{"compound": "trigonal HfNbPtS6", "space_group": "#156", "method": "LDA (VWN)", "calculated band gap [eV]": 0.00}